crystal & symmetry & case & method & remark & result \\
\hline
hydroxylated wurtzite ZnO(0001), with 5.6 bridging OH per nm² & - & C atom (in C3H10NOSn; bonded to 3 H and Sn) of the adsorbed product of the step O-SnMe(NMe2)2* + H2O → O-SnMe(NMe2)(OH)* + HNMe2 (earlier: SnMe(NMe2)3 binds at O-H and loses NMe2 as HNMe2), coverage 0.92 per nm² & r2SCAN ΔSCF on r2SCAN+rVV10 geometries & not checked against measurements; the slab has an unscreened polarization field; the product may have lower forms & core-level C 1s binding-energy shift (relative to C bonded to 3 H and Sn in gaseous SnMe(NMe2)3) -2.18 eV; initial-state part of the C 1s shift (relative to C bonded to 3 H and Sn in gaseous SnMe(NMe2)3) -1.28 eV; final-state (screening) part of the C 1s shift (relative to C bonded to 3 H and Sn in gaseous SnMe(NMe2)3) -0.90 eV \\
Ru (ruthenium metal) & P63/mmc & Mo_Ru-H_i pair, 96-site supercell, pair separation 1.99 Å, 4 common host neighbors, H coordinated by 5 Ru & r2SCAN meta-GGA & not checked against measurements & binding energy (positive for attraction) 0.046 eV \\
wurtzite GaN & P63mc & P on N's site next to a vacancy of N, charge +3, Cs symmetry, local vibrational mode: the 2nd highest of 3, in a phonon gap & HSE06 at r2SCAN's lattice & its lab check passed, but had no case like this & ν_harm 426 cm⁻¹ \\
hydrogen loss from adsorbed CH3CHCH2 (CH3CHCH2* → CH3CHCH* + H*) on the Si/Ti-terminated C54-TiSi2(131) slab with bulk axes a < b < c & - & - & harmonic transition-state theory on rev-vdW-DF2 & this method missed its lab check on barriers & log10 k_fwd (s⁻¹) at 200 °C 5.6; log10 k_fwd (s⁻¹) at 300 °C 6.9; log10 k_fwd (s⁻¹) at 400 °C 7.8; log10 of the reverse rate constant in s⁻¹ at 300 °C, per site at unit coverages 4.9; log10 of the reaction probability per gas-surface collision at 300 °C -0.5 \\
amorphous In-Ga mixed oxide with a molar In-to-Ga ratio of 1:1 & - & Ga atom (bonded to 4 O; 3.15 Å from the defect) at an O vacancy (charge +2; the missing O was bonded to 2 In and 1 Ga; nearest metals In at 2.1 Å, In at 2.7 Å, Ga at 3.0 Å, Ga at 3.0 Å and Ga at 3.2 Å) & HSE06 on r2SCAN geometries & such values missed their lab check; a learned potential made the glass; includes a lasting rearrangement of the glass & ⁷¹Ga quadrupole coupling constant (C_Q) 13.5 MHz \\
gaseous BMe2(CH2SiMe3) & - & name: dimethyl(trimethylsilylmethyl)borane & binary-encounter-Bethe (BEB) theory on G0W0 levels//ωB97X-D3(BJ) & not checked against measurements & total electron impact ionisation cross-section at 12 eV 0.653 Å²; total electron impact ionisation cross-section at 15 eV 3.08 Å²; total electron impact ionisation cross-section at 20 eV 9.20 Å²; total electron impact ionisation cross-section at 30 eV 17.6 Å²; total electron impact ionisation cross-section at 50 eV 23.8 Å²; total electron impact ionisation cross-section at 70 eV 24.8 Å² \\
4H-silicon carbide & P63mc & lanthanum substituting for carbon, 4H polytype, off-center La on the hexagonal C site, charge state +3, free-carrier scattering neglected, defect concentration 1×10²⁰ cm⁻³, directionally averaged & r2SCAN + T-matrix and Boltzmann transport & this method missed its lab check on dopants that give free carriers; the defect's scattering is probably a little low & lattice thermal conductivity reduction at 300 K 77 %; additional thermal resistivity at 300 K 7.6 m K/kW \\
TS1 for HF cleavage of the Si-N bond in Si(OH)F2-NHSiH3, a Si3N4 cluster model, in the presence of H3PO4 in water & - & 3 further explicit waters, etchant at 1 mol/L, its parts already together, associative path; at this point: Si-F forms & ωB97M-V/SMD//B3LYP-D4 & - & Wiberg bond order between the central Si and the leaving N 0.76; partial charge on the central Si from IAO population analysis 1.98 e; IAO-derived partial atomic charge on the N being displaced -1.18 e; Si-F Wiberg bond order (forming bond) 0.16 \\